First-principles data

HSE06 hybrid DFT run on Cs4O3Pb (space group P2_1), (001) facet, top layer Cs, then 2 Cs, from the bulk band edges (remark: The ionisation energy lies outside the usual range, so it may be wrong) finished: ionization potential = 2.02 eV
r2SCAN meta-GGA run on Zr5Ti7O24 (space group Pc), neutral O vacancy, site 2a at 0.23 0.17 0.35, O-rich finished: unrelaxed formation energy = 5.83 eV, change of net moment = 0.0 μB
r2SCAN meta-GGA run on Y0.233Ca0.767Ge (space group Cmcm), disordered solid solution finished: formation energy = -0.78 eV per atom
r2SCAN with HSE06 band edges run on Ba2F6Zn (space group I4/mmm), S substitutional on F, Wyckoff 4c, x = 0, y = 0.5, z = 0 (remark: further charges may be stable) finished: emission width at 300 K (electron capture at charge 0) = 0.72 eV